Simulation summary

ZrPt2Ag (space group I4/mmm), Ir replacing Pt (IrPt), 1 of 16 replaced by DFT-HSE06 -> density of states within about 0.4 eV of the Fermi level 0.308 states/eV per atom
TlP5 (thallium pentaphosphide) (space group Pmc21), S replacing P (SP) (site 4 of 8), 1 of 20 replaced by DFT-PBEsol -> calculated widest gap near the Fermi level 0.885 eV, calculated gap between filled and empty levels 0.000 eV
Ti4Ga3 (space group Cmmm) by DFT-r2SCAN -> volume 15.6 Å³ per atom
PdGeBi (space group C2/m), (100) slab, 8.8-Å-thick slab by DFT-HSE06 (remark: doubtful: it includes the strain energy of another functional's geometry) -> surface energy 0.47 J/m²
WMnRu2 (space group Fm-3m), Mo replacing W (MoW), 1 of 8 replaced by DFT-PBEsol -> lattice constant a 6.067 Å, mean distance from the doped site to its 8 nearest neighbours 2.636 Å, change in volume per atom -0.107 %
Ni3AuC (space group Pm-3m), neutral Ni-on-Au antisite, 35-atom cell by GAM -> density of states within about 0.4 eV of the Fermi level 0.895 states/eV per atom, spin polarisation near the Fermi level -17.40 %, net spin moment of the cell 2.896 μB, largest spin moment on one atom 0.840 μB
LaPtSn2 (space group P21/m), Zr replacing La (ZrLa) (15-fold site), 1 of 8 replaced by r2SCAN+SOC (remark: doubtful: it includes the strain energy of another functional's geometry) -> substitution energy 1.77 eV
Sr4Ir2Cd3In (space group Cm) by optB88-vdW (remark: doubtful: it includes the strain energy of another functional's geometry) -> formation energy -0.33 eV per atom
BaGa3, (10-11) film, about 7 Å thick, with Sn for the outermost Ga by DFT-PBEsol -> work function 3.55 eV
Ca2MnBr6 (space group C2/m), atomically thin sheet, 1L nanosheet by LDA+U -> net magnetic moment 0.56 μB per atom
Mn2Fe3Co2, film, in (110) orientation,, around 11 Å in thickness, indices relative to the ordered structure's axes by DFT-PBEsol -> work function 4.77 eV
Sc2FeIn (space group P4/mmm) by DFT-PBEsol -> volume 18.0 Å³ per atom
NaBa4CuC2O10 (space group I-42m), neutral Ba self-interstitial (Ba_{i}), simulation box of 36 atoms by HISS -> calculated widest gap near the Fermi level 2.725 eV, calculated gap between filled and empty levels 2.725 eV
LaY3Sb3Bi (space group Immm) by DFT-PBEsol (remark: doubtful: the average over energy may be far from the value at the Fermi level itself, and can even change the other way) -> density of states within about 0.4 eV of the Fermi level 0.182 states/eV per atom
Cs2Ag2TiS4 (space group P42/mcm), Nb replacing Ti (NbTi), 1 of 4 replaced by DFT-HSE06 -> substitution energy 2.07 eV
Hf2Se3 (space group P21/m), (010) slab, 7.3-Å-thick slab by DFT-r2SCAN -> calculated band gap 0.00 eV